Computed values

With r2SCAN+rVV10, we obtain for the band of the Mo-O stretch of O bonded to Mo and Si (mixed with the Si-O stretch of O bonded to Mo and Si; one mode per cell) at the reacting site before the step O-MoCl4* + N2H4 → O-MoCl3(NHNH2)* + HCl (earlier: MoCl5 binds at O-H and loses Cl as HCl) on α-cristobalite SiO2(101) with 4.9 single silanols per nm² (1.6 nm² cell) (remark: such values missed their lab check in r2SCAN+rVV10) a harmonic frequency ω of 958 cm-1.